Computed values

PBE0-D3(BJ)/SMD//B3LYP-D4 gives the cleavage of the Si–O bond by aqueous H2PO4⁻ in the Si(OSiH3)3-OSiH3 cluster model of SiO2 (associative pathway, 3 additional explicit waters, etchant concentration 1 mol/L) (remark: this method missed its lab check; the change with temperature is unreliable) a log10 of the Eyring rate constant per bond (s⁻¹) at 80 °C and 1 M etchant of 2.0 and a log10 of the Eyring rate constant per bond (s⁻¹) at 160 °C and 1 M etchant of 1.9.

PBE0-D3(BJ)/SMD//B3LYP-D4 predicts that the scission by aqueous HF2⁻ of the W–N bond in a WO2(OH)-NHWO2OH cluster modeling the oxidized surface of tungsten nitride (3 added explicit waters, c(etchant) = 1 mol/L, via initial addition of the new group to the metal) (remark: this method missed its lab check; the change with temperature is unreliable; the metal has fewer neighbors than in many solids, so may react far more easily than its film; the metal may hold too few waters; ωB97M-V's barriers on metals are below measured ones; forms with a further bridge, which can be much lower, were left out) has a log10 of the Eyring rate constant per bond (s⁻¹) at 80 °C and 1 M etchant of 9.5.

DLPNO-CCSD(T)/CBS//B3LYP-D4 plus ωB97M-V/SMD solvation predicts that aqueous Si–N hydrolysis of the SiF3-NHSiH3 cluster model of SiN_x with water as the attacking species (associative route in pure H₂O, 2 explicit waters in addition to the reactants) (remark: this method missed its lab check; the change with temperature is unreliable; ωB97M-V's Si-N barriers are far below those from measured etch rates) has a log10 of the Eyring rate constant per bond (s⁻¹) in pure water at 80 °C of 3.6 and a log10 of the Eyring rate constant per bond (s⁻¹) in pure water at 160 °C of 3.8.

ωB97M-V/C-PCM//B3LYP-D4 predicts that the combined attack of HF and H3O⁺ in water that cleaves the Ta–N bond of the oxidized tantalum nitride surface model TaO(OH)2-NHTaO(OH)2 (3 extra explicit H2O, [preassociated etchant] = 1 M, via initial coordination of the entering group to the metal) (remark: this method missed its lab check; the metal has fewer neighbors than in many solids, so may react far more easily than its film; the metal may hold too few waters; ωB97M-V's barriers on metals are below measured ones; forms with a further bridge, which can be much lower, were left out) has a decadic logarithm of the Eyring–Polanyi rate per bond in s⁻¹ at 25 °C with the pre-formed etchant complex at 1 mol dm⁻³ of 1.3.

DLPNO-CCSD(T)/CBS//B3LYP-D4 plus ωB97M-V/SMD solvation predicts that the aqueous SiH2F-SiH3 + H3O⁺ reaction (acid hydrolysis of the Si–Si bond in a cluster model of silicon) (associative pathway, 3 additional explicit waters, etchant concentration 1 mol/L) (remark: this method missed its lab check; the change with temperature is unreliable; probably too high, as the hydronium must stay beside the bond) has a log10 of the Eyring rate constant per bond (s⁻¹) at 80 °C and 1 M etchant of -13.9 and a log10 of the Eyring rate constant per bond (s⁻¹) at 160 °C and 1 M etchant of -10.8.

r²SCAN-D4/SMD//B3LYP-D4 predicts that the water-only wet etch step on an oxidized Zr nitride surface (cluster ZrF3-NHZr(OH)3, Zr-N bond hydrolyzed) (hydrolyzed in pure water, 3 more waters included explicitly) (remark: this method missed its lab check; the change with temperature is unreliable; the metal has fewer neighbors than in many solids, so may react far more easily than its film; the metal may hold too few waters; ωB97M-V's barriers on metals are below measured ones; forms with a further bridge, which can be much lower, were left out) has a log10 of the Eyring rate constant per bond (s⁻¹) in pure water at 80 °C of 4.9 and a log10 of the Eyring rate constant per bond (s⁻¹) in pure water at 160 °C of 6.5.

DLPNO-CCSD(T)/CBS//B3LYP-D4 plus ωB97M-V/SMD solvation predicts that Si–Si bond scission by NH2O⁻ in water for the silicon model cluster SiHF2–SiH3 (associative pathway, 3 additional explicit waters, etchant concentration 1 mol/L) (remark: this method missed its lab check; the change with temperature is unreliable) has a log10 of the Eyring rate constant per bond (s⁻¹) at 80 °C and 1 M etchant of 3.8.

PBE0-D3(BJ)/SMD//B3LYP-D4 gives acid hydrolysis of the In–P bond in the InP cluster model InCl2(H2O)-PH2 by aqueous H3O⁺ (microsolvated by 3 additional H2O, c(etchant) = 1 mol/L, bond hydrolysis) (remark: this method missed its lab check; the change with temperature is unreliable; the metal has fewer neighbors than in many solids, so may react far more easily than its film; the metal may hold too few waters; ωB97M-V's barriers on metals are below measured ones) a log10 of the Eyring rate constant per bond (s⁻¹) at 80 °C and 1 M etchant of 2.7 and a log10 of the Eyring rate constant per bond (s⁻¹) at 160 °C and 1 M etchant of 2.8.

LC-ωPBE-D3(BJ)/SMD//B3LYP-D4 predicts that the cleavage of the Sc–O bond by aqueous OH⁻ in the ScCl2(H2O)-OSc(OH)2(H2O) cluster model of Sc2O3 (microsolvated by 3 additional H2O, c(etchant) = 1 mol/L, bond hydrolysis) (remark: this method missed its lab check; the change with temperature is unreliable; the metal has fewer neighbors than in many solids, so may react far more easily than its film; the metal may hold too few waters; ωB97M-V's barriers on metals are below measured ones; forms with a further bridge, which can be much lower, were left out) has a log10 of the Eyring rate constant per bond (s⁻¹) at 80 °C and 1 M etchant of 5.2.

LC-ωPBE-D3(BJ)/SMD//B3LYP-D4 gives the aqueous cleavage of the Sc-N bond of Sc(OH)F(H2O)-NHSc(OH)2(H2O) (a cluster model of ScN) by HF2⁻ (3 further explicit waters, etchant at 1 mol/L, a path on which the metal first binds the new group) (remark: this method missed its lab check; the change with temperature is unreliable; the metal has fewer neighbors than in many solids, so may react far more easily than its film; the metal may hold too few waters; ωB97M-V's barriers on metals are below measured ones; forms with a further bridge, which can be much lower, were left out) a log10 of the Eyring rate constant per bond (s⁻¹) at 80 °C and 1 M etchant of 5.5.

DLPNO-CCSD(T)/CBS//B3LYP-D4 plus ωB97M-V/SMD solvation gives the aqueous-phase H2O2/HF oxidation of the Si–Si bond in a SiH2F-SiH3 cluster representing silicon (3 extra explicit H2O, preassociated etchant at 1 mol/L, concerted oxidation) (remark: this method missed its lab check; the change with temperature is unreliable) a decadic logarithm of the Eyring–Polanyi rate per bond in s⁻¹ at 80 °C with the pre-formed etchant complex at 1 mol dm⁻³ of -0.7.

LC-ωPBE-D3(BJ)/SMD//B3LYP-D4 predicts that the cleavage of the Ga–Sb bond by aqueous OH⁻ in the GaCl2(H2O)-SbH2 cluster model of GaSb (microsolvated by 3 additional H2O, c(etchant) = 1 mol/L, bond hydrolysis) (remark: this method missed its lab check; the change with temperature is unreliable; the metal has fewer neighbors than in many solids, so may react far more easily than its film; the metal may hold too few waters; ωB97M-V's barriers on metals are below measured ones) has a log10 of the Eyring rate constant per bond (s⁻¹) at 80 °C and 1 M etchant of -2.6.

PBE0-D3(BJ)/SMD//B3LYP-D4 gives the reaction in which HF, acting with the H3O⁺ cation, splits the Ge–O bond of GeF3–OSi(OH)3 (a cluster model of germanium silicate) in water (1 M pre-complexed etchant, +3 explicit H2O, associative route) (remark: this method missed its lab check; the change with temperature is unreliable) a decadic logarithm of the Eyring–Polanyi rate per bond in s⁻¹ at 80 °C with the pre-formed etchant complex at 1 mol dm⁻³ of 7.1.

PBE0-D3(BJ)/SMD//B3LYP-D4 gives the aqueous cleavage of the Ti-N bond of Ti(OOH)(OH)2-NHTi(OH)3 (a cluster model of titanium nitride in peroxide) by HF2⁻ (3 added explicit waters, c(etchant) = 1 mol/L, via initial addition of the new group to the metal) (remark: this method missed its lab check; the change with temperature is unreliable; a structure keeps a stray imaginary mode; rough, as its top isn't a saddle; the metal has fewer neighbors than in many solids, so may react far more easily than its film; the metal may hold too few waters; ωB97M-V's barriers on metals are below measured ones; forms with a further bridge, which can be much lower, were left out) a log10 of the Eyring rate constant per bond (s⁻¹) at 80 °C and 1 M etchant of 8.6.

LC-ωPBE-D3(BJ)/SMD//B3LYP-D4 gives the reaction Si(SiH3)(OH)2-SiH3 + F⁻ (Si-Si cleavage, aqueous, Si cluster model) (no further explicit waters, etchant at 1 mol/L, associative path) (remark: this method missed its lab check; the change with temperature is unreliable; with so few waters the barrier may be far off) a log10 of the Eyring rate constant per bond (s⁻¹) at 80 °C and 1 M etchant of 9.5.

r²SCAN-D4/SMD//B3LYP-D4 predicts that HF/H3O⁺ attack on the Si-N bond of Si(NH2)2-NH in the cyclic Si3N4 model cluster Si(NH2)2NH(SiH2NH) in aqueous solution (1 M pre-complexed etchant, +3 explicit H2O, associative route) (remark: this method missed its lab check; the change with temperature is unreliable; ωB97M-V's Si-N barriers are far below those from measured etch rates) has a decadic logarithm of the Eyring–Polanyi rate per bond in s⁻¹ at 80 °C with the pre-formed etchant complex at 1 mol dm⁻³ of 10.7.